* orthorhombic Mg2InN (Cmcm): r2SCAN density ρ 4.39 g/cm^3, ΔE vs. competing phases 61 meV/atom, E_coh 3.21 eV atom⁻¹, N(EF) 0.11 per eV per atom
* hexagonal CoPdO2 (P63/mmc): r2SCAN+U formation energy -0.99 eV atom⁻¹
* tetragonal Mg3Pd13Si2 (P4/mmm), (100)-oriented surface: r2SCAN surface energy γ 1.57 J m-2
* orthorhombic Nd2Rh2Al (Cmce): r2SCAN bulk modulus K 97 GPa